* Pca2_1 ZrO<sub>2</sub> (001) slab in vacuum (6 cation layers), polar axis c, with 1 × (O replaced by N on the positive face and O replaced by F on the negative face) per 27 Å² cell: one-shot HSE06 on r2SCAN+rVV10 orbitals and geometries (remark: not checked against measurements; the k-mesh can miss a band edge) surface ionization energy at the positive end of the polarization 8.06 eV, ionisation potential at the negatively polarised face 7.55 eV, electron affinity of the positive polar surface 3.69 eV, electron affinity E<sub>vac</sub> − E<sub>C</sub> on the side with negative bound polarization charge 3.18 eV, theoretical band gap (counting any surface states) 4.37 eV
* Pca2_1 Hf<sub>0.5</sub>Zr<sub>0.5</sub>O<sub>2</sub> (111) slab in vacuum (8 cation layers), polar axis c, Hf and Zr in alternate planes, with 1 × (OH⁻ added on the positive face and H⁺ added on the negative face) per 45 Å² cell: r2SCAN+rVV10 (remark: not checked against measurements; sensitive to the arrangement of H; the k-mesh can miss a band edge) surface ionization energy at the positive end of the polarization 6.58 eV, ionisation potential at the negatively polarised face 5.78 eV, electron affinity of the positive polar surface 2.68 eV, electron affinity E<sub>vac</sub> − E<sub>C</sub> on the side with negative bound polarization charge 1.88 eV, theoretical band gap (counting any surface states) 3.90 eV
* Pca2_1 HfO<sub>2</sub> (011) slab in vacuum (7 cation layers), polar axis c, bare: one-shot HSE06 on r2SCAN+rVV10 orbitals and geometries (remark: not checked against measurements; it may have no barrier to the lower form; only metastable; the k-mesh can miss a band edge) surface ionization energy at the positive end of the polarization 4.98 eV, ionisation potential at the negatively polarised face 7.05 eV, electron affinity of the positive polar surface 1.46 eV, electron affinity E<sub>vac</sub> − E<sub>C</sub> on the side with negative bound polarization charge 3.53 eV, theoretical band gap (counting any surface states) 3.52 eV
* 8-cation-layer unsupported (100) slab of anatase TiO<sub>2</sub> (space group I41/amd), bare: r2SCAN+rVV10 (remark: the same calculation in HSE06 missed its lab check; the k-mesh can miss a band edge) ionization energy from the bulk VBM averaged over both surfaces 7.41 eV